At the HSE06 level, Sn₃Si₇ (space group Imm2) shows an electronic DOS in a window of about ±0.4 eV centered on the Fermi energy of 0.057 states/eV per atom. According to r²SCAN, Ag substituting for Pd in ScPdAuCu (space group I-4m2) (1 in 8) has an electronic DOS in a window of about ±0.4 eV centered on the Fermi energy of 0.377 states/eV per atom. According to r2SCAN+D3(BJ), a neutral Ga-on-Cu antisite in YCu4Ga8 (space group C2/m) (26-atom cell) has an electronic DOS in a window of about ±0.4 eV centered on the Fermi energy of 0.273 states/eV per atom. At the HSE06 level, a neutral Al antisite on the B site (3-fold site) in Mn₃AlB₄ (space group Pmmm) (32-atom cell) shows an electronic DOS in a window of about ±0.4 eV centered on the Fermi energy of 0.259 states/eV per atom, a spin polarization P close to the Fermi level of -38.92 %, a net spin magnetic moment per cell of 28.83 μ_B and a highest spin moment of any atom of 2.733 μ_B. According to HSE06, Al on the Ge site in LaIr₂SnGe (space group P4/nmm) (1 in 8) has an electronic DOS in a window of about ±0.4 eV centered on the Fermi energy of 0.460 states/eV per atom. At the PBEsol level, O substituting for C in YRhBC (space group P4/nmm) (1 in 8) shows an electronic DOS in a window of about ±0.4 eV centered on the Fermi energy of 0.351 states/eV per atom. At the PBEsol level, a neutral Ge monovacancy (5-fold site) in Ca₂AgZn₄Ge₃ (space group P4̄m2) (30-atom cell) shows an electronic DOS in a window of about ±0.4 eV centered on the Fermi energy of 0.267 states/eV per atom. According to r²SCAN, a neutral Ga interstitial in Ba₆GaSb₂ (space group P31m) (27-atom cell) has an electronic DOS in a window of about ±0.4 eV centered on the Fermi energy of 0.648 states/eV per atom. At the r2SCAN+rVV10 level, Cr on the Hf site in Hf₂Ge (space group I4/mcm) (1 in 16) shows an electronic DOS in a window of about ±0.4 eV centered on the Fermi energy of 0.432 states/eV per atom, a spin polarization P close to the Fermi level of 13.32 %, a net spin magnetic moment per cell of 1.44 μ_B and a highest spin moment of any atom of 3.190 μ_B. At the r²SCAN level, Cu substituting for Co (16-fold site) in HfCo5 (space group F-43m) (1 in 20) shows an electronic DOS in a window of about ±0.4 eV centered on the Fermi energy of 0.986 states/eV per atom, a spin polarization P close to the Fermi level of -61.95 %, a net spin magnetic moment per cell of 28.05 μ_B and a highest spin moment of any atom of 1.861 μ_B. According to PBEsol, Co₃CuNi (space group Cm) has an electronic DOS in a window of about ±0.4 eV centered on the Fermi energy of 1.091 states/eV per atom, a spin polarization P close to the Fermi level of -66.54 %, an arithmetic mean of the Voigt and Reuss shear moduli of 102.6 GPa, an aggregate Young's modulus Y (VRH) of 266.6 GPa, a highest Gamma-point phonon wavenumber of the calculated cell of 279.4 1/cm and a highest spin moment of any atom of 1.669 μ_B. According to r2SCAN+D3(BJ), a neutral Ga vacancy (4-fold site) in Ca2InGa3Al4 (space group P-4m2) (40-atom cell) has an electronic DOS in a window of about ±0.4 eV centered on the Fermi energy of 0.251 states/eV per atom. At the optB88-vdW level, Mg substituting for Zn in La2PdZn (space group P21/m) (1 in 8) shows an electronic DOS in a window of about ±0.4 eV centered on the Fermi energy of 0.966 states/eV per atom. At the r²SCAN level, TiRhZn (space group P3̄m1) shows an electronic DOS in a window of about ±0.4 eV centered on the Fermi energy of 0.528 states/eV per atom. At the HSE06 level, Ti3Mo13 (space group Amm2) shows an electronic DOS in a window of about ±0.4 eV centered on the Fermi energy of 0.518 states/eV per atom. At the WC level, Sr₅InGa₅ (space group P6̄m2) shows an electronic DOS in a window of about ±0.4 eV centered on the Fermi energy of 0.544 states/eV per atom. According to vdW-DF2, a neutral Se vacancy (site 6 of 8) in TaSn2PtSe8 (space group Pm) (36-atom cell) has an electronic DOS in a window of about ±0.4 eV centered on the Fermi energy of 0.236 states/eV per atom. At the HSE06 level, a neutral Pt monovacancy (next to 4 Au and 8 Pt) in Pt₆AuGa (space group P4/mmm) (32-atom cell) shows an electronic DOS in a window of about ±0.4 eV centered on the Fermi energy of 0.669 states/eV per atom. According to PBEsol, Y₄PtGa₃ (space group P1) has an electronic DOS in a window of about ±0.4 eV centered on the Fermi energy of 0.815 states/eV per atom. According to PBEsol, In on the Bi site in Laves phase RbBi₂ (1 in 16) (remark: doubtful: the k-mesh, or the interpolation on it, may be too coarse) has an electronic DOS in a window of about ±0.4 eV centered on the Fermi energy of 0.323 states/eV per atom. At the optB88-vdW+U level, Li on the Cu site in GdAgCu₄ (space group F4̄3m) (1 in 16) shows an electronic DOS in a window of about ±0.4 eV centered on the Fermi energy of 0.444 states/eV per atom, a spin polarization P close to the Fermi level of -5.24 %, a net spin magnetic moment per cell of 29.15 μ_B and a highest spin moment of any atom of 6.921 μ_B. According to r²SCAN, Hf₃ZrNi₄Ge₄ (space group Pm) has an electronic DOS in a window of about ±0.4 eV centered on the Fermi energy of 0.370 states/eV per atom and a ΔE_mix vs. Pnma HfNiGe and Pnma ZrNiGe of 0.489 meV/atom. At the r²SCAN level, Zr on the Ti site in Ti₂W₅ (space group Fmmm) (12.5% Zr) shows an electronic DOS in a window of about ±0.4 eV centered on the Fermi energy of 0.790 states/eV per atom. At the PBEsol level, Ru₃CuAl₈ (space group Immm) shows an electronic DOS in a window of about ±0.4 eV centered on the Fermi energy of 0.254 states/eV per atom, an arithmetic mean of the Voigt and Reuss shear moduli of 81.18 GPa, an aggregate Young's modulus Y (VRH) of 208.3 GPa, a Voigt-Reuss-Hill Poisson ratio ν_VRH of 0.283, a vL (polycrystal) of 6.771 km s⁻¹ and a transverse acoustic velocity vT in polycrystalline form of 3.726 km s⁻¹.